Calculations on orthorhombic Nb5Si2 (Cmmm, #65) with r2SCAN yield a magnetic moment of 0.00 μB per atom.
With r2SCAN, we obtain for Ca3LaAlAs4 (Pcca) a V/N of 26.2 Å³/atom.
With r2SCAN+rVV10, we obtain for orthorhombic Sc2SnO5 (Cmcm, #63) a crystal density of 4.51 g/cm3, a formation energy with respect to competing phases of 53 meV atom⁻¹ and an energy of cohesion of 6.39 eV atom⁻¹.
Calculations on KCu2Cl4F (P-1) with r2SCAN yield a theoretical bandgap energy of 0.00 eV.
With r2SCAN, we obtain for monoclinic Cs2SnI4Cl2 (C2/m, #12) a compression modulus of 9 GPa.
With r2SCAN, we obtain for Zr2TiN4 (Pna21) an E_form of -1.73 eV atom⁻¹.
With r2SCAN, we obtain for tetragonal RaMn2N2 (I4/m, #87) a crystal density of 5.99 g/cm3, a formation energy with respect to competing phases of 108 meV atom⁻¹, an energy of cohesion of 4.00 eV atom⁻¹ and a D(E_F) of 0.36 per eV per atom.
Calculations on orthorhombic Ti2TaVN6 (Cmcm, #63) with r2SCAN yield a V/N of 11.2 Å³/atom.
Calculations on orthorhombic CuPtO2 (Pmna, #53) with r2SCAN+U yield a magnetic moment of 0.00 μB per atom.
With r2SCAN+rVV10, we obtain for orthorhombic Na2TeI6 (Fddd, #70) a V/N of 39.1 Å³/atom.
Calculations on monoclinic Au5BO4 (C2, #5) with r2SCAN yield a magnetic moment of 0.00 μB per atom.
Calculations on monoclinic PtHfIrO6 (P21/c, #14) with r2SCAN yield a crystal density of 11.12 g/cm3, an energy of cohesion of 5.77 eV atom⁻¹ and a D(E_F) of 0.216 per eV per atom.
Calculations on orthorhombic Ca2TaTe4 (Immm, #71) with r2SCAN (remark: the magnetic order is undecided) yield a maximum local moment m_max of 0.72 Bohr magnetons, a saturation magnetization of 0.05 T, a Fermi-level spin polarization magnitude of 100 % and an energetic preference for ferromagnetism over the lowest-lying alternative ordering of 2 meV per magnetic atom.
Calculations on TiW2O6 (P21/c) with r2SCAN+U yield a magnetic moment of 0.00 μB per atom.
Calculations on Cr3CoGa2 (P4/mmm) with BEEF-vdW yield an E_form of -0.03 eV atom⁻¹.
With r2SCAN, we obtain for orthorhombic SiS2 (Ibam) an E_form of -0.76 eV atom⁻¹. In experiments on it, the formation enthalpy is -250.6 kJ/mol, or -0.8658 eV/atom (298 K).